DFT results

An Ag(Mn) center (next to 1 Fe, 1 Mn, 8 Ni and 2 Pt) in Mn2Fe3Pt3Ni8 (Pm, no. 6) (on 1 of 4 sublattice sites) was studied in MACE-MPA-0 (machine-learned potential), where its ΔE_sub equals 0.9 eV.
Fe substituting for Co in Heusler HfCo2Sn (Fm-3m) (1 in 16) was studied in hybrid DFT (HSE06) (remark: doubtful: it includes the strain energy of another functional's geometry), where its ΔE_sub equals 1.7 eV.
A Ca(Sr) center in Sr4SbAs (P4/mmm, no. 123) (on 1 of 16 sublattice sites) was studied in WC (remark: doubtful: it includes the strain energy of another functional's geometry), where its ΔE_sub equals 0.0 eV.
Ge substituting for As (next to 3 Al and 1 In) in In4Al3As7 (Imm2) (1 in 14) was studied in SOGGA, where its ΔE_sub equals 1.4 eV.
A Zn(Sn) center in IrSn (P-3m1, no. 164) (on 1 of 18 sublattice sites) was studied in DFT (r2SCAN) (remark: doubtful), where its ΔE_sub equals 1.3 eV.
A Co(Cu) center in La5CuBi3 (P63/mcm, no. 193) (on 1 of 4 sublattice sites) was studied in r2SCAN+rVV10 (remark: doubtful: the cells may be in different spin or electronic states, so their differences needn't come from the stated change), where its ΔE_sub equals 0.2 eV.
Within hybrid DFT (HSE06), O substituting for N (next to 1 Al, 1 In and 4 Sc) in Sc5In2AlN8 (C222) (1 in 16) (remark: doubtful: it includes the strain energy of another functional's geometry) is found to have a ΔE_sub of -2.0 eV.
Within DFT (PBEsol), Ag substituting for Au in Sr8RhAu2 (C2/m) (1 in 6) is found to have a ΔE_sub of 1.1 eV.
Within MACE-MPA-0 (machine-learned potential), Re substituting for Si in Cu2ZnSiS4 (Pmn21) (1 in 4) is found to have a ΔE_sub of 2.4 eV.
Within DFT (PBEsol), an Al(Zn) center in Zn4SnGeO8 (I-4m2, no. 119) (on 1 of 8 sublattice sites) is found to have a ΔE_sub of -3.1 eV.
Within vdW-DF-C09, a N(O) center (2-fold site) in BaVO3Cl (Pnma, no. 62) (on 1 of 24 sublattice sites) (remark: doubtful: it includes the strain energy of another functional's geometry) is found to have a ΔE_sub of 4.8 eV.
A Cl(S) center (site 1 of 2) in CdS (Pmmn, no. 59) (on 1 of 12 sublattice sites) was studied in DFT (LDA) (remark: doubtful: it includes the strain energy of another functional's geometry), where its ΔE_sub equals 0.8 eV.